HSEsol predicts that vanadium (V, which isn't a vacancy) on Si's site next to a vacancy of C in 4H-SiC [P63mc] (in its lowest form at each charge) (remark: not checked against measurements) has a lowest principal value of the force dipole tensor at defect charge q = +1, Fermi level at the top of the valence band (positive when it dilates the crystal) of -5.0 eV, an elastic dipole P_mid (intermediate eigenvalue, positive for outward expansion of the crystal), charge +1, EF = VBM of 2.1 eV and an elastic dipole tensor, max. principal value (q = +1, EF at VBM, > 0 for expansion) of 2.1 eV.
DFT-HSE06 predicts that hafnium on the silicon site adjacent to fluorine on the oxygen site in quartz (silicon(IV) oxide) [P3_221, #154] (lowest formation energy configuration for each q) (remark: not checked against measurements) has a lowest principal value of the force dipole tensor at defect charge q = -1, Fermi level at the top of the valence band (positive when it dilates the crystal) of 1.8 eV, an elastic dipole P_mid (intermediate eigenvalue, positive for outward expansion of the crystal), charge -1, EF = VBM of 4.7 eV and an elastic dipole tensor, max. principal value (q = -1, EF at VBM, > 0 for expansion) of 12.4 eV.
DD-r²SCAN predicts that zirconium on the aluminum site adjacent to yttrium on the aluminum site in wurtzite aluminium nitride [P6_3mc, #186] (lowest formation energy configuration for each q) (remark: not checked against measurements) has a lowest principal value of the force dipole tensor at defect charge q = -1, Fermi level at the top of the valence band (positive when it dilates the crystal) of 13.1 eV, an elastic dipole P_mid (intermediate eigenvalue, positive for outward expansion of the crystal), charge -1, EF = VBM of 42.3 eV and an elastic dipole tensor, max. principal value (q = -1, EF at VBM, > 0 for expansion) of 43.9 eV.
DFT-HSE06 predicts that tungsten in an interstitial position in baddeleyite-type hafnium dioxide (lowest formation energy configuration for each q) (remark: the spin is unsure; not checked against measurements) has a lowest principal elastic dipole moment at charge 0 (positive sign: defect expands the lattice) of 5.6 eV, an intermediate eigenvalue of the elastic dipole tensor in charge state 0 (positive for lattice expansion) of 14.7 eV and an elastic dipole tensor, max. principal value (q = 0, > 0 for expansion) of 24.2 eV.
DFT-r2SCAN predicts that a substitutional sulfur atom adjacent to a substitutional carbon atom in diamond-cubic germanium (lowest formation energy configuration for each q) has a lowest principal value of the force dipole tensor at defect charge q = +1, Fermi level at the top of the valence band (positive when it dilates the crystal) of -13.2 eV, an elastic dipole P_mid (intermediate eigenvalue, positive for outward expansion of the crystal), charge +1, EF = VBM of -13.2 eV and an elastic dipole tensor, max. principal value (q = +1, EF at VBM, > 0 for expansion) of 4.8 eV.
DD-r²SCAN predicts that germanium on the yttrium site adjacent to fluorine on the oxygen site in C-type yttrium(III) oxide (lowest formation energy configuration for each q) (remark: not checked against measurements) has a lowest principal elastic dipole moment at charge 0 (positive sign: defect expands the lattice) of 3.0 eV, an intermediate eigenvalue of the elastic dipole tensor in charge state 0 (positive for lattice expansion) of 3.8 eV and an elastic dipole tensor, max. principal value (q = 0, > 0 for expansion) of 7.5 eV.
DFT-HSE06 gives lithium in an interstitial position adjacent to lithium on the gallium site in wurtzite gallium mononitride (lowest formation energy configuration for each q) (remark: not checked against measurements) a lowest principal elastic dipole moment at charge 0 (positive sign: defect expands the lattice) of 4.2 eV, an intermediate eigenvalue of the elastic dipole tensor in charge state 0 (positive for lattice expansion) of 7.3 eV and an elastic dipole tensor, max. principal value (q = 0, > 0 for expansion) of 10.0 eV.
DFT-r2SCAN predicts that gallium on the indium site adjacent to carbon on the oxygen site in cubic indium sesquioxide (lowest formation energy configuration for each q) (remark: not checked against measurements) has a lowest principal value of the force dipole tensor at defect charge q = +4, Fermi level at the top of the valence band (positive when it dilates the crystal) of 13.2 eV, an elastic dipole P_mid (intermediate eigenvalue, positive for outward expansion of the crystal), charge +4, EF = VBM of 16.5 eV and an elastic dipole tensor, max. principal value (q = +4, EF at VBM, > 0 for expansion) of 26.0 eV.
DFT-HSE06 gives yttrium on the zirconium site adjacent to scandium on the hafnium site in ordered Hf0.5Zr0.5O2 [Pc, #7] (ordered alloy, ground-state structure in each charge state) (remark: the pair may not be bound; not checked against measurements) a lowest principal value of the force dipole tensor at defect charge q = -2, Fermi level at the top of the valence band (positive when it dilates the crystal) of 5.1 eV, an elastic dipole P_mid (intermediate eigenvalue, positive for outward expansion of the crystal), charge -2, EF = VBM of 12.3 eV and an elastic dipole tensor, max. principal value (q = -2, EF at VBM, > 0 for expansion) of 15.7 eV.